Cd₂SeTe (#156)
functional: PBE0
theoretical bandgap energy: 1.78 eV

AlCl₃ (aluminum chloride), isolated sheet, both in-plane lattice constants changed by +2%
functional: HSE06@PBE
theoretical bandgap energy: 6.79 eV